DFT results

According to r2SCAN+rVV10, GaCrS₃ (10-12) (P31c, trigonal) (remark: perhaps lowered by a distortion) has a surface energy of 0.83 J/m2.
At the DFT-r2SCAN level, Mg₂Mn₃O₈ (R-3m, rhombohedral) shows a formation energy of -2.33 eV/atom.